{"formula": "corundum (Al2O3)", "case": "pair made of yttrium on the aluminum site and an oxygen vacancy, net spin moment: 0 μB for charge +2, 1 μB for charge +1, metastable defect configuration for charge +1", "xc": "HSE", "remark": "such values missed their lab check", "emission bandwidth at 0 K for electron capture by a center of charge +2 [eV]": 0.74, "PL band width W(0 K) for hole capture by the +1 state [eV]": 0.75}